Computed values

rev-vdW-DF2 predicts that interstitial carbon just below the molybdenum (111) surface (1.9 carbon atoms per nm², in the most stable of the sites lying up to 2.15 Å under the surface) has a Δr_max (host atoms) of 0.87 angstrom and a deformation energy E_def of the host lattice of 1.78 eV.